Calculated properties

Task: estimate the r2SCAN meta-GGA result for the (001) surface of NiRh2Se4 in No. 12 (a half layer of Se termination above a half layer of Ni, a half layer of Se and Rh).
Answer: vacuum work function 5.15 eV

Q: What does r2SCAN meta-GGA give for the (0001) surface of CaLa2C in No. 164 (Ca termination above La)?
A: The vacuum work function is 3.36 eV.

Task: estimate the r2SCAN meta-GGA result for the (01-12) surface of Y2Rh3Ge in No. 166 (a half layer of RhGe termination above Y).
Answer: vacuum work function 3.66 eV

Task: estimate the r2SCAN meta-GGA result for the (001) surface of Zr2TiInN in No. 123 (TiIn termination above Zr2N).
Answer: vacuum work function 3.76 eV